formula & case & theory & remark & result \\
\hline
a-InGaZnO (In:Ga:Zn = 3:2:1) & Zn atom (bonded to 4 O at 1.92 to 2.04 Å), quenched, defect-free, sample ID 7 & DFT (r2SCAN) & such values missed their lab check; a learned potential made the glass & C_Q(⁶⁷Zn) 24.8 MHz; electric field gradient asymmetry parameter 0.85 \\
second transition state in the aqueous oxidation of the Ge-Ge bond of Ge(OH)2-Ge on an edge of a ten-atom cage cut from germanium and capped with H, as on a (100) face (a cluster model of germanium) by peracetic acid & 3 further explicit waters, etchant at 1 mol/L, multistep oxidation; at this point: H transfer & B3LYP-D4/C-PCM & - & Ge–Ge distance to the leaving group 2.440 angstrom; imaginary-mode frequency ν$_i$ (magnitude) 604 cm-1 \\
Ga-Zn-O in the amorphous phase (Ga:Zn at. ratio 1:5) & O atom (bonded to 1 Ga and 3 Zn at 1.89 to 2.01 Å), quenched, defect-free, sample ID 5 & DFT (r2SCAN) & such values missed their lab check; a learned potential made the glass & ¹⁷O QCC (C_Q) 2.80 MHz; electric field gradient asymmetry parameter 0.69 \\
gaseous pyrrole & - & binary-encounter-Bethe (BEB) theory on G0W0 levels//ωB97X-D3(BJ) & not checked against measurements & electron-impact total ionization cross section (TICS) at 10 eV 0.471 Å²; electron-impact total ionization cross section (TICS) at 12 eV 1.18 Å²; electron-impact total ionization cross section (TICS) at 15 eV 2.34 Å²; electron-impact total ionization cross section (TICS) at 20 eV 4.78 Å²; electron-impact total ionization cross section (TICS) at 30 eV 8.45 Å²; electron-impact total ionization cross section (TICS) at 50 eV 11.5 Å² \\